{"compound": "Mn3Sn", "system": "(10-10) film, about 9 Å thick", "method": "HSEsol", "remark": "doubtful: the result may owe much to the strain of another method's geometry", "electron work function [eV]": 4.51}
{"compound": "CoIn2", "space_group": "Fddd", "system": "(010) surface, 7.0 Å film", "method": "PBEsol", "electron work function [eV]": 4.21}
{"compound": "Ni1 P1 Rh1 (100) surface", "space_group": "P4/nmm", "system": "slab thickness = 5.2 Å", "method": "r2SCAN", "electron work function [eV]": 4.98}
{"compound": "Ag4Cu3", "space_group": "C2/m", "system": "(100) surface, 9.4 Å film", "method": "r²SCAN+SOC", "electron work function [eV]": 4.35}
{"compound": "As1 Sc1 Sr1 (100) surface", "space_group": "P4/nmm", "system": "slab thickness = 6.4 Å", "method": "MS-B86bl", "remark": "doubtful", "electron work function [eV]": 2.94}
{"compound": "Ge1 Hf2 Mn3 (10-10) surface", "space_group": "P63/mmc", "system": "slab thickness = 8.5 Å", "method": "HISS", "remark": "doubtful: the result may owe much to the strain of another method's geometry", "electron work function [eV]": 3.86}
{"compound": "S3 Se1 Ta1 W1", "system": "phosphorus substitutional on sulfur (site 1 of 3) in a sheet, 1 out of 18", "method": "PBEsol", "remark": "doubtful", "electron work function [eV]": 5.55}
{"compound": "Au3 Cu1 In2 Sn6 (10-10) surface", "space_group": "P-3m1", "system": "slab thickness = 7.6 Å", "method": "rev-vdW-DF2", "electron work function [eV]": 4.32}
{"compound": "Pt5 Ru1 (101) surface", "space_group": "P4/mmm", "system": "slab thickness = 8.0 Å", "method": "HSE06", "electron work function [eV]": 5.36}
{"compound": "MoZn3", "space_group": "P63/mmc", "system": "(0001) surface, 15.5 Å film", "method": "PBEsol", "electron work function [eV]": 4.52}
{"compound": "Al5 Sr1 Zn2 (010) surface", "space_group": "Immm", "system": "slab thickness = 14.6 Å", "method": "HSE06", "electron work function [eV]": 4.00}
{"compound": "Al1 In1 La1 (11-20) surface", "space_group": "P-6m2", "system": "slab thickness = 4.8 Å", "method": "PBEsol", "electron work function [eV]": 3.84}
{"compound": "Co1 Te1 Y3 (110) surface", "space_group": "P21/m", "system": "slab thickness = 13.8 Å", "method": "HSE03", "electron work function [eV]": 3.16}
{"compound": "Al3 Nb5", "system": "(101) thin film, ~11 Å thick, outermost Nb replaced by Ta", "method": "LDA", "electron work function [eV]": 4.29}
{"compound": "Al3 Hf2 Ti1 (10-10) surface", "space_group": "P63/mmc", "system": "slab thickness = 13.9 Å", "method": "HLE17", "electron work function [eV]": 4.48}
{"compound": "Mo1 Pd7 (100) surface", "space_group": "I4/mmm", "system": "slab thickness = 5.8 Å", "method": "HSE06", "electron work function [eV]": 4.85}
{"compound": "Ga2 Hf2 Ti1 (100) surface", "space_group": "P4/mbm", "system": "slab thickness = 10.4 Å", "method": "HSE06", "electron work function [eV]": 4.00}
{"compound": "WMo", "space_group": "P4/nmm", "system": "(100) surface, 11.1 Å film", "method": "r²SCAN+SOC", "electron work function [eV]": 4.67}
{"compound": "V2CS", "space_group": "R-3m", "system": "(11-20) surface, 7.6 Å film", "method": "HISS", "remark": "doubtful: this k-mesh is coarse for a metal", "electron work function [eV]": 4.26}
{"compound": "Ag5Sn", "system": "(010) film, about 9 Å thick ({110} on the underlying cubic axes), with Cu for the outermost Ag", "method": "HISS", "remark": "doubtful", "electron work function [eV]": 4.19}
{"compound": "Hf2 Si1 (100) surface", "space_group": "I4/mcm", "system": "slab thickness = 6.5 Å", "method": "r2SCAN", "electron work function [eV]": 2.87}
{"compound": "Ge1 Mn3 (10-11) surface", "space_group": "P63/mmc", "system": "slab thickness = 12.0 Å", "method": "HSE06", "remark": "doubtful", "electron work function [eV]": 3.93}
{"compound": "Au5Zn2Ga2", "system": "(001) film, about 10 Å thick (on the ordered crystal's own axes), with Cu for the outermost Au", "method": "HSE06", "electron work function [eV]": 4.21}
{"compound": "Mg2 Y1 (001) surface", "space_group": "I41/amd", "system": "slab thickness = 13.8 Å", "method": "HSE06", "electron work function [eV]": 2.98}